First-principles data

crystal & system & method & mean length of its Hf-O bonds to the surface (before the kick) [Å] & mean length of its Hf-Cl bonds to the surface (before the kick) [Å] & Bader charge of the kicked Hf (before the kick) [e] & mean Bader charge of the Cl bonded to it (before the kick) [e] & mean Bader charge of the O bonded to it (before the kick) [e] \\
\hline
Cl-exchanged hydroxylated monoclinic HfO$_2$($\bar{1}$11) slab with 2.3 terminal and 2.3 bridging OH nm⁻² and 3.1 Cl nm⁻² in place of OH & recoil ejection of Hf from the surface, surface-normal outward recoil, Hf with 5 Hf-O / 2 Hf-Cl bonds to the surface, 1.83 Å below the topmost atom, lateral cell 1.31 nm², 0 K & r2SCAN meta-GGA & 2.11 & 2.77 & 2.61 & -0.70 & -1.30 \\